DFT results

compound  space group  theory  remark  Pugh ratio (K/G)  longitudinal speed of sound [km/s]  sound velocity v_T (shear mode) [km/s]  v_m [km/s]  Debye temp. [K]  theoretical minimum κ_L [W/m·K]
cubic LaGaO3  -  r2SCAN  -  1.73  6.97  3.98  4.42  581  1.6
Ca3Al4Si2  C2/m  r2SCAN  metallic, and in good metals electrons carry most of the heat  1.34  6.82  4.17  4.61  480  1.0
Y2Pd3GaAl4  P-4m2  r2SCAN  metallic, and in good metals electrons carry most of the heat  4.17  4.87  2.08  2.35  264  0.72
Rh3IrZn2  P4/mmm  r2SCAN  metallic, and in good metals electrons carry most of the heat  2.51  5.16  2.63  2.95  368  1.0
La2Pd5Ag  I4/mmm  r2SCAN  metallic, and in good metals electrons carry most of the heat  2.45  4.14  2.13  2.38  266  0.66
full-Heusler Fe2NbAl  -  r2SCAN  -  1.54  7.48  4.42  4.90  625  1.7
Ho2ZrS5  Pnma  r2SCAN  -  1.88  5.14  2.87  3.20  350  0.82
stannite-type Cu2CdSiTe4  -  r2SCAN+rVV10  -  2.39  3.88  2.01  2.25  222  0.48
BiSc4Se3  Pmmm  r2SCAN  metallic, and in good metals electrons carry most of the heat  1.84  4.83  2.71  3.02  320  0.72
Ba2ZnGeO  P21/m  r2SCAN+rVV10  -  1.79  3.90  2.21  2.46  247  0.53
Sc2Cu6Al5  Pm-3  r2SCAN  metallic, and in good metals electrons carry most of the heat  1.47  6.60  3.94  4.36  535  1.4
Mg14NiMnO16  P4/mmm  r2SCAN+U  -  1.33  9.28  5.69  6.28  886  2.6
Y2Sc3Ni2  C2/m  r2SCAN  metallic, and in good metals electrons carry most of the heat  2.43  4.45  2.30  2.57  272  0.64
La5Mg3  P4/mmm  r2SCAN  metallic, and in good metals electrons carry most of the heat  1.54  3.42  2.02  2.24  207  0.40
K2SnBr4  P21212  r2SCAN+rVV10  -  2.09  2.69  1.46  1.62  148  0.29
Y2PdPt  Pmn21  r2SCAN  metallic, and in good metals electrons carry most of the heat  3.16  3.98  1.88  2.12  224  0.55